According to r2SCAN linear response, Monte Carlo, tetragonal FeCsF₄ (P4/nmm, No. 129) has a Néel temperature by linear response of 215 K. Experiment gives it a Néel temperature of 160 K. At the r2SCAN+rVV10 level, Cs2Be2O3 (R-3m) shows a formation energy of -2.3 eV per atom. At the r2SCAN+U level, triclinic CrMn₃O₆ (P1, No. 1) shows a volume of 10 Å³ per atom. At the DFT-PBE level, monoclinic NbTm₂TbO₇ (Cm, No. 8) shows a density of 7.98 g/cm³. At the DFT-r2SCAN level, tetragonal Ru₂YB₂ (I4/mmm, No. 139) shows a volume of 15 Å³ per atom. At the optB86b-vdW level, orthorhombic thallium oxychloride (Pmmn, No. 59) shows a volume of 21 Å³ per atom. According to r2SCAN+rVV10, rhombohedral FrIF (R-3m, No. 166) has a net magnetic moment of 0.0 μB per atom. According to DFT-r2SCAN, tetragonal InHgPd₃Mg (P4/nmm, No. 129) has a density of 10.81 g/cm³, an energy above competing phases of 10 meV/atom, a cohesive energy of 3.36 eV/atom and a states at Fermi level of 0.37 per eV per atom. At the DFT-r2SCAN level, trigonal ZrThN₂Se (P3m1, No. 156) shows a volume of 18 Å³ per atom. At the DFT-r2SCAN level, monoclinic ScNiLa₂O₆ (P2₁/c, No. 14) shows a density of 6.45 g/cm³, an energy above competing phases of 48 meV/atom and a cohesive energy of 6.47 eV/atom. At the r2SCAN+rVV10 level, orthorhombic Mg₃PoSe₂ (Imm2, No. 44) shows a density of 4.19 g/cm³, an energy above competing phases of 37 meV/atom and a cohesive energy of 3.41 eV/atom. At the DFT-HSE06 level, orthorhombic AcLuS₃ (Pnma, No. 62) shows a theoretical least direct gap of 1.51 eV. According to DFT-HSE06, rhombohedral SnTi₂MgO₆ (R-3, No. 148) has a theoretical band gap of 3.1 eV. At the DFT-r2SCAN level, orthorhombic Pt₃Ni₃Fe₂ (Pmmm, No. 47) shows a largest atomic moment of 3.41 μB, a magnetisation of 1.17 T, a size of the spin polarisation at Fermi level of 52 % and a lead of parallel spins over the best other order of 65 meV per magnetic atom. At the r2SCAN+rVV10 level, orthorhombic LaSrO₂I (Cmcm, No. 63) shows a volume of 24 Å³ per atom. At the DFT-HSE06 level, Li2SiAs2 (Fdd2) shows a theoretical least direct gap of 1.71 eV. According to DFT-HSE06, trigonal CaTl₂O₂ (P-3m1, No. 164) has a theoretical band gap of 2.5 eV. According to DFT-r2SCAN, monoclinic InSCl (P2₁/m, No. 11) has a formation energy of -1.0 eV per atom. At the PBE linear response level, orthorhombic MnCuSe₂ (Pna2₁, No. 33) (transition: Curie) shows a Curie-Weiss temperature by linear response of 317 K. At the DFT-r2SCAN level, trigonal magnesium orthosilicate (P-3m1, No. 164) shows a density of 3.20 g/cm³, an energy above competing phases of 66 meV/atom and a cohesive energy of 5.79 eV/atom. Experiment gives Mg2SiO4 (olivine, Pnma) a density of 3.21 g/cm³. At the DFT-r2SCAN level, Mg7Ag (Fm-3m) shows a formation energy of 0.0 eV per atom. At the DFT-r2SCAN level, monoclinic lithium metaplumbate (C2/c, No. 15) shows a net magnetic moment of 0.0 μB per atom. According to r2SCAN+rVV10, tetragonal CoLaSi (P4/nmm, No. 129) (remark: the magnetic order is undecided) has a largest atomic moment of 0.84 μB, a magnetisation of 0.00 T, a size of the spin polarisation at Fermi level of 0.0 % and a lead of parallel spins over the best other order of -3 meV per magnetic atom. According to DFT-PBE, orthorhombic rubidium metasilicate (Cmcm, No. 63) has a formation energy of -2.2 eV per atom. Experiment gives Rb2SiO3 (phase not stated) a formation enthalpy of -365.1 kcal/mol (298 K).